Simulation summary

- phosphorus-doped 4H-SiC (P6_3mc) with [P_Si] = 3.8×10²⁰ cm⁻³ (0.781% of that sublattice), ordered array of neutral impurities on quasi-cubic (k) sites, 4 nearest-neighbor C, pure host's r2SCAN lattice, local symmetry 3m, spin-orbit coupling neglected: TASK on r2SCAN geometries (remark: not checked against measurements; another form is close in energy, and other methods may prefer it) free electrons per dopant 1
- electron-induced dipolar dissociation of gaseous CHF₂Br into Br⁻ and CHF₂⁺: B2GP-PLYP-D3(BJ)//ωB97X-D3(BJ) (remark: not checked against measurements) thermodynamic energy threshold E_thr at 0 K 8.31 eV